Formula; Space group; Case; expt.; Method; Remark; Result
ordered Ga0.125Al0.875N; Cm; Cr interstitial, an ordered alloy; -; r2SCAN meta-GGA; -; "dNN(Cr–N) at q = +3 2.02 angstrom; dNN(Cr–N) at q = +2 2.07 angstrom; dNN(Cr–N) at q = +1 2.12 angstrom"
a stack of Al2O3 on In-terminated InAs(001); -; interface 2, the lower cation-terminated (001) face of InAs against Al2O3; -; HISS; "one small model of the interface; the same calculation in HSE06 missed its lab check"; "valence band edge of InAs relative to that of amorphous Al2O3 2.34 eV; conduction band offset, EC(a-Al2O3) − EC(InAs) 3.62 eV"
gas-phase dissociative electron attachment e⁻ + Ta(NEtMe)3 → Ta(NEtMe)2⁻ + NEtMe; -; -; -; B2GP-PLYP-D3(BJ)//ωB97X-D3(BJ); "not checked against measurements; a ground state's spin is unsure; spin-contaminated"; thermodynamic energy threshold E_thr at 0 K 3.89 eV
rock-salt TiC; Fm-3m; -; -; r2SCAN meta-GGA; not checked against measurements; "PDOS_Ti-p(EF)/ΣPDOS(EF) 1 %; Ti d-state weight in the summed PDOS at EF 48 %; PDOS_C-p(EF)/ΣPDOS(EF) 51 %"
(110) Cu surface; Fm-3m; unreconstructed; Cu (fcc, Fm-3m): mean surface energy 1.75 J/m²; LDA on rescaled PBEsol geometries; not checked against measurements; E_surf 2.1 J/m²
ZnO (P63mc) with Sc on 6.25% of the Zn sites (2.6×10²¹ cm⁻³); -; periodic array of neutral dopants, at the undoped r2SCAN lattice, no spin-orbit coupling; -; TASK on r2SCAN geometries; the same calculation in HSE06 missed its lab check; "cc component of the optical mass tensor for undoped host bands rigidly filled to the same electron density 0.545 mₑ; m_opt,⊥c (undoped host, RBA, matched electron concentration) 0.567 mₑ"
non-crystalline Al2O3 with 7.2 surface OH groups per square nanometer; -; reaction SiMe2(NMe2)2 → SiMe2(NMe2)* + NMe2* (SiMe2(NMe2)2 = bis(dimethylamino)dimethylsilane), 1.11 nm² cell; -; optB88-vdW//r2SCAN+rVV10; "not checked against measurements; a product has no bond to the surface, and might desorb; one patch of a glass that a learned potential made; other bonds change too; the slab has a lower form"; ΔE, separated reactants → adsorbed products, annealed surface -1.60 eV
(11-23) twin boundary of WC-structured TaN; -; -; -; DFT (PBEsol); not checked against measurements; W_sep (work of separation) 4.08 J/m²